compound  symmetry  system  functional  remark  result
Cs3Ag3Bi2  Cmcm  -  DFT-r2SCAN  -  magnetic moment 0.0 μB per atom
Fe3Co3Rh2  #8  -  DFT-r2SCAN  -  magnetic moment 2.1 μB per atom
YFeOs  #74  -  r2SCAN with spin-orbit coupling in second variation  -  orbital moment of the most magnetic atom in r2SCAN 0.098 μB
YAlB4(11-24) surface  #191  -  DFT-r2SCAN  -  surface energy 1.9 J/m²
Y2VTe5  C2/m  -  r2SCAN+rVV10  -  density 6.35 g/cm³; energy above competing phases 41 meV/atom; cohesive energy 4.48 eV/atom
MoSe4  P-1  -  r2SCAN+rVV10  -  formation energy -0.4 eV per atom
Fe3AlO6  R3  -  DFT-HSE06  -  theoretical least direct gap 3.47 eV
LaMg2MnGaP4  P21/c  -  r2SCAN+rVV10  -  formation energy -0.8 eV per atom
LaSc(BH4)6  #202  -  r2SCANh  -  theoretical least direct gap 5.30 eV; density 1.35 g/cm³; energy above competing phases -1 meV/atom
NiCm2HfAs2F4  P3m1  -  DFT-HSE06  -  Young's modulus in HSE06 134 GPa; shear modulus in HSE06 51 GPa; bulk modulus in HSE06 116 GPa; acoustic impedance 42.9 MRayl
copper(I) ferrite (CuFeO2)  #92  (110) surface  r2SCAN+U  -  surface energy 0.7 J/m²
FeAl4  #12  no spin  DFT-r2SCAN  -  formation energy -0.1 eV per atom
Ti2NiB3  #63  -  derived from the RPA on formation and cohesion (on r2SCAN's orbitals)  -  heat of formation per weight by the RPA 2.674 kJ/g
SnW2Se6  #166  -  r2SCAN+rVV10  -  volume 24 Å³ per atom
CsMoO3F  #113  -  HSE06, on r2SCAN+rVV10's cells  -  HSE06 gap's change for 1% of stretch in the plane 153 meV
NdTiTe3  #63  -  HSE06+D3  -  volume 27 Å³ per atom
AuInO2  #166  -  DFT-HSE06  -  theoretical least direct gap 2.47 eV
YBiIrSe5  #164  -  r2SCAN+rVV10  -  density 7.27 g/cm³; energy above competing phases 147 meV/atom; cohesive energy 4.33 eV/atom; states at Fermi level 0.25 per eV per atom
CaHg2Cl6  #162  -  DFT-r2SCAN  -  volume 27 Å³ per atom
Ru2AgP3  #11  -  r2SCAN+rVV10  -  density 7.54 g/cm³; energy above competing phases 87 meV/atom; cohesive energy 5.01 eV/atom; states at Fermi level 0.23 per eV per atom
Sc3O5  #1  -  DFT-r2SCAN  -  formation energy -3.5 eV per atom
YCuNiS4  #156  -  r2SCAN+rVV10  -  theoretical band gap 0.2 eV
2H delafossite silver aluminium oxide  -  -  an optimally tuned hybrid (PBE-based, with a spin-orbit correction)  -  theoretical excess of the least direct gap over the band gap, by the optimally tuned hybrid 1.20 eV
Pt3HgCd2  #63  -  DFT-r2SCAN  -  formation energy -0.3 eV per atom
Rb5ZnGeBr3  #63  -  DFT-r2SCAN  -  magnetic moment 0.0 μB per atom
Mo9Si  #85  -  DFT-r2SCAN  -  density 9.69 g/cm³; energy above competing phases 71 meV/atom; cohesive energy 5.59 eV/atom; states at Fermi level 0.46 per eV per atom
Cu4WSe5  #143  -  r2SCAN+rVV10  -  magnetic moment 0.0 μB per atom
dititanium trioxide (Ti2O3)  #60  -  a test of r2SCAN+U's magnetic order (no splitting calculated)  not an altermagnet  mean altermagnetic splitting in HSE06 0.000 eV
TlYNbO2  I4/mmm  -  DFT-r2SCAN  -  formation energy -2.2 eV per atom
Be2GeO4  #122  -  DFT-r2SCAN  -  bulk modulus 186 GPa
Lu2RuO5  P21/c  -  DFT-r2SCAN  -  density 9.19 g/cm³; energy above competing phases 49 meV/atom; cohesive energy 6.47 eV/atom
BiPtO4  #60  -  r2SCAN+rVV10  -  theoretical band gap 0.0 eV